Calculated properties

When a Hf atom (bonded to 1 H at 1.99 Å and 5 O at 2.01 to 2.31 Å; bonded to the added H; 3.6 Å into the amorphous HfO2 from the electrode's outer plane) at H on O's site (2.1 Å into the amorphous HfO2 from the electrode's outer plane) in a stack of TiN(001)/a-HfO$_2$/a-SiO$_2$/TiN(001) with 1.7 nm⁻² of excess O is calculated with r²SCAN (remark: one small model of the interface), the q$_{Bader}$(Hf) in the ground state is 2.63 e.

We ran r²SCAN on C on O's site next to S on O's site in α-quartz SiO2 in P3221 (charge +1, C1 symmetry, local vibrational mode: the only one, in a phonon gap) (remark: its lab check passed, but had no case like this) and found that its harmonic vibrational frequency shift on substituting ¹³C for the defect's ¹²C is -29.4 1/cm.

We ran RPBE//r2SCAN+rVV10 on the reaction HCl(g) → HCl(surface, split or whole) on aminated (001) surface of monoclinic HfO$_2$, bearing bridging NH$_2$ and OH at 3.8 and 3.8 nm⁻², respectively, after adsorbing 7.6 HCl per nm² (1.05 nm² cell) (remark: not checked against measurements; a rebuilt layer, which a real surface needn't reach; the starting surface has a lower form) and found that its ΔE$_r$ averaged over coverage from 0 to this value is -0.82 eV and its incremental reaction energy, averaged from 5.7 per nm² up to this coverage is -0.99 eV.

When the initial uptake of trichloro(cyclopentadienyl)hafnium after the inhibitor bis(dimethylamino)dimethylsilane (100 Pa; a full layer wherever it stays) on Cu(111) (clean) vs. a-HfO$_2$ (6.7 OH nm⁻²) (precursor at 10 Pa) is calculated with transition-state theory on rev-vdW-DF2//r2SCAN+rVV10 (no better than guessing on published processes) (remark: this method missed its lab check on sticking probabilities; first steps on ideal surfaces, not a film's selectivity; one patch of a glass that a learned potential made; the limits are for a further step that takes 1 s or no time; this approach missed its lab check on selectivity; uptake on HfO2 is rough), the minimum log10 ratio of the uptake rate on Cu(111) to that on HfO$_2$ at 150 °C is 5.0, the minimum log10 ratio of the uptake rate on Cu(111) to that on HfO$_2$ at 250 °C is 1.3, the minimum log10 ratio of the uptake rate on Cu(111) to that on HfO$_2$ at 350 °C is -1.2, the upper bound of log_10(r_Cu(111)/r_HfO$_2$), r = uptake rate, at 150 °C is 14.6, the upper bound of log_10(r_Cu(111)/r_HfO$_2$), r = uptake rate, at 250 °C is 11.9 and the upper bound of log_10(r_Cu(111)/r_HfO$_2$), r = uptake rate, at 350 °C is 9.8.

When an F atom (bonded to Ta, and to Al of the surface; one of 2 alike) of intact adsorbed TaF5 on clean (110)-oriented NiAl surface (coverage 1.08 per nm²) is calculated with RPBE ΔSCF on r2SCAN+rVV10 geometries (remark: not checked against measurements), the F 1s core-electron binding energy (CEBE) shift vs. isolated TaF$_5$ (F attached to Ta, 1.88 Å from the adjacent heavy atom), with the work function of the surface without adsorbate added is -2.77 eV.

We ran one-shot HSE06 on r2SCAN+rVV10 orbitals and geometries on a freestanding (110)-oriented monoclinic ZrO$_2$ (P21/c) thin film with a thickness of 8 cation layers (with 1 H2O taken up on each face per 39 Å² cell) (remark: not checked against measurements) and found that its energy with respect to the bulk monoclinic (P21/c) phase and isolated H$_2$O at 0 K is 204.3 meV per cation.

When orthorhombic Sn3 Ti2 in Cmce (r2SCAN structure, axes a < c < b) is calculated with r2SCAN with spin–orbit coupling, the specific Sharvin conductance, (111) plane is 0.235 ×10¹⁵ S/m².

We ran HSE06 on r2SCAN geometries on an O atom (bonded to 2 In and 1 Zn; 3.61 Å from the defect) at interstitial H (charge -1; as a hydroxyl; nearest metals Zn at 2.3 Å, Zn at 2.4 Å, In at 2.5 Å, Ga at 2.6 Å and Ga at 2.8 Å) in non-crystalline In–Ga–Zn oxide with [In]:[Ga]:[Zn] = 1:1:2 (remark: such values missed their lab check; a learned potential made the glass; it may ionize in a larger cell; metals trap two of the electrons, and in HSE06 such forms are almost never as stable as charge +1) and found that its oxygen-17 quadrupolar coupling C_Q is 5.16 MHz.

When the gas-phase reaction HfCp2Cl2 + HOSiH2OSiH2OH → Hf(OSiH2OSiH2OH)CpCl2 + CpH (second reactant: a molecular model of a pair of neighbouring silanols; surface modeled: silica) is calculated with ωB97M-V//ωB97X-D3(BJ) (remark: not checked against measurements; a proton relay through the neighboring OH wasn't searched, and can be far lower), the activation enthalpy at 298 K relative to the separated reactants on the singlet surface is 39.8 kJ/mol.

We ran RPBE//rev-vdW-DF2 on *CH$_3$C(CH$_2$)NC → *CH$_3$C(CH)NC + *H over Ni(111) (remark: not checked against measurements) and found that its ΔE$_{rxn}$ (species adsorbed separately) is -0.22 eV.

When an In atom (bonded to 6 O; 3.63 Å from the defect) at an O vacancy holding two H (charge +2; as one H on metal and a hydroxyl; the missing O was bonded to 2 In and 1 Ga; nearest metals Ga at 1.9 Å, In at 2.0 Å, In at 2.3 Å, Ga at 3.3 Å and Zn at 3.6 Å) in amorphous InGaZnO4 (cooled at 3 K/ps) is calculated with r²SCAN (remark: not checked against measurements; a learned potential made the glass; without the cell's charged background, about 0.2 eV higher per unit of positive charge; with the core hole its sign may differ), the ΔE$_B$(In 1s, initial state) with respect to the pristine-film In average is -0.07 eV and the defect-induced initial-state shift in the In 1s binding energy of the same atom is 0.06 eV.

We ran optB88-vdW//rev-vdW-DF2 on the reaction CH3NH* → CH3N* + H* on Si-terminated IrSi(011) (axes b < a < c) (remark: the same calculation in rev-vdW-DF2 missed its lab check) and found that its activation energy from the adsorbed reactant is 1.58 eV.